First-principles data

r2SCAN meta-GGA gives Au1 Hf5 in C2/m, No. 12 (lattice fixed to that of Nb5Au) an electronic DOS in a window of about ±0.2 eV centered on the Fermi energy of 1.100 states/eV per atom.
r2SCAN meta-GGA predicts that C1 Mo2 Sn1 in R3m, No. 160 has a volume per atom of 14.7 Å^3/atom.